r²SCAN+rVV10 gives the (100) face of CoLuMnSi₂ [No. 119] (film 7.7 angstroms in thickness) (remark: doubtful: it includes the strain energy of another functional's geometry) an E_surf of 2.3 J/m2.
DFT (PBEsol) gives the (010) face of PdSi₂Ti [No. 26] (film 9.5 angstroms in thickness) an E_surf of 1.6 J/m2.
PET-OMat-S (machine-learned potential) gives the (100) surface of CoCuSi2 [Pmn21] (5.1 Å film) an E_surf of 1.5 J/m2.
rigid-ion Morse (force field) gives the (001) surface of rock-salt ZnO [Fm-3m] (4.3 Å film) an E_surf of 1.0 J/m2.